RhLi₄O₄ (P4₂/mcm, tetragonal) by DFT (r2SCAN) → V/N 11.1 Å³ per atom
Ga₇Pt₆Sc₄ (Im3̄m, cubic) by DFT (r2SCAN) → V/N 16.8 Å³ per atom
BeMn₂B₂ (P4/mbm, tetragonal) by DFT (r2SCAN) → V/N 7.7 Å³ per atom
Cr₂Mn₃LiO₈ (Cm, monoclinic) by r2SCAN+U → V/N 10.5 Å³ per atom